DFT results

* RhGa3 (P42/mnm): DFT-r2SCAN mean density of states in a window of roughly ±0.4 eV centred on E$_{F}$ 0.217 states/eV per atom
* FeNi$_{5}$Pt$_{8}$In$_{2}$ (No. 69): DFT-HSE06 (remark: doubtful: it includes the strain energy of another functional's geometry) formation energy from the elements -0.47 eV atom⁻¹
* Co$_{5}$Cu$_{2}$Al$_{7}$ (No. 123), Ir$_\text{Co}$ defect (site 2 of 3), dopant: Ir, 20%: DFT-r2SCAN DOS spin polarization near E$_{F}$ 11.11 %, M$_{tot}$ per cell 2.148 Bohr magnetons, highest spin moment of any atom 0.762 Bohr magnetons
* Ba$_{3}$Mn$_{2}$CoO$_{9}$ (No. 160), Vac$_\text{Ba}^{0}$ defect (site 2 of 3), 30 atoms/cell: vdW-DF-C09 mean density of states in a window of roughly ±0.4 eV centred on E$_{F}$ 0.534 states/eV per atom, highest spin moment of any atom 2.289 Bohr magnetons